DFT results

We ran r²SCAN on ordered Sn0.25Ge0.75O2 (Immm) and found that its root-mean-square displacement of oxygen atoms along a at 298 K is 0.057 Å, its O rms displacement from equilibrium along b, ⟨u_b²⟩^(1/2), at 298 K is 0.068 Å and its rms displacement of O along c at 298 K is 0.072 Å.
When V2CuBaNa2O8 (C2/c) is calculated with r²SCAN, the root-mean-square displacement of copper atoms along a at 298 K is 0.089 Å, the Cu rms displacement from equilibrium along b, ⟨u_b²⟩^(1/2), at 298 K is 0.102 Å, the rms displacement of Cu along c at 298 K is 0.085 Å, the root-mean-square displacement of vanadium atoms along a at 298 K is 0.079 Å, the V rms displacement from equilibrium along b, ⟨u_b²⟩^(1/2), at 298 K is 0.084 Å and the rms displacement of V along c at 298 K is 0.078 Å.
We ran r2SCAN+rVV10 on Al2BiSe4 (P4/nnc) and found that its rms displacement of Bi along c at 298 K is 0.109 Å, its rms vibrational amplitude of bismuth in a direction perpendicular to c at 298 K is 0.117 Å, its rms displacement of Al along c at 298 K is 0.088 Å, its rms vibrational amplitude of aluminum in a direction perpendicular to c at 298 K is 0.118 Å, its rms displacement of Se along c at 298 K is 0.102 Å and its rms vibrational amplitude of selenium in a direction perpendicular to c at 298 K is 0.112 Å.
We ran r²SCAN on iron diantimonide (FeSb2) (Pnnm) and found that its root-mean-square displacement of iron atoms along a at 298 K is 0.070 Å, its Fe rms displacement from equilibrium along b, ⟨u_b²⟩^(1/2), at 298 K is 0.068 Å, its rms displacement of Fe along c at 298 K is 0.077 Å, its root-mean-square displacement of antimony atoms along a at 298 K is 0.076 Å, its Sb rms displacement from equilibrium along b, ⟨u_b²⟩^(1/2), at 298 K is 0.075 Å and its rms displacement of Sb along c at 298 K is 0.082 Å.
We ran r²SCAN on LaIrO3 (Pnma) and found that its root-mean-square displacement of lanthanum atoms along a at 298 K is 0.073 Å, its La rms displacement from equilibrium along b, ⟨u_b²⟩^(1/2), at 298 K is 0.074 Å, its rms displacement of La along c at 298 K is 0.077 Å, its root-mean-square displacement of iridium atoms along a at 298 K is 0.057 Å, its Ir rms displacement from equilibrium along b, ⟨u_b²⟩^(1/2), at 298 K is 0.057 Å and its rms displacement of Ir along c at 298 K is 0.061 Å.
We ran r²SCAN on HgAg2SiS4 (I-42m) and found that its rms displacement of Ag along c at 298 K is 0.172 Å, its rms vibrational amplitude of silver in a direction perpendicular to c at 298 K is 0.213 Å, its rms displacement of Hg along c at 298 K is 0.204 Å, its rms vibrational amplitude of mercury in a direction perpendicular to c at 298 K is 0.162 Å, its rms displacement of Si along c at 298 K is 0.106 Å and its rms vibrational amplitude of silicon in a direction perpendicular to c at 298 K is 0.099 Å.
We ran r²SCAN on PbSr2F6 (Immm) and found that its root-mean-square displacement of fluorine atoms along a at 298 K is 0.109 Å, its F rms displacement from equilibrium along b, ⟨u_b²⟩^(1/2), at 298 K is 0.108 Å and its rms displacement of F along c at 298 K is 0.108 Å.
We ran r2SCAN+U on perovskite erbium chromite and found that its root-mean-square displacement of erbium atoms along a at 298 K is 0.057 Å, its Er rms displacement from equilibrium along b, ⟨u_b²⟩^(1/2), at 298 K is 0.065 Å, its rms displacement of Er along c at 298 K is 0.063 Å, its root-mean-square displacement of chromium atoms along a at 298 K is 0.052 Å, its Cr rms displacement from equilibrium along b, ⟨u_b²⟩^(1/2), at 298 K is 0.052 Å and its rms displacement of Cr along c at 298 K is 0.053 Å.